Simulation summary

GGA-PBEsol gives a neutral Te vacancy (site 1 of 2) in In5Te6 in C2/m (33-atom cell) a density of states within about 0.4 eV of the Fermi energy of 0.341 states/eV per atom. HSE gives orthorhombic Al3 Au2 Hf2 Ir1 Zr1 (010) in #38 (11.6 Å film) a work function Φ of 3.68 eV. HISS predicts that cubic Al1 Pt1 Tc1 Ti1 in #216 has a calculated largest Eg near the Fermi energy of 0.916 eV and a calculated occupied-unoccupied gap of 0.916 eV. r²SCAN gives RbAgO2 in Cmcm an a-axis lattice constant of 4.568 Å, a unit-cell parameter b of 12.45 Å, a lattice constant c of 5.949 Å, a ρ of 4.423 g/cc, a mean distance to the closest neighbouring atom of 2.203 Å and an average bond length from Rb to its 6 closest atoms of 2.906 Å.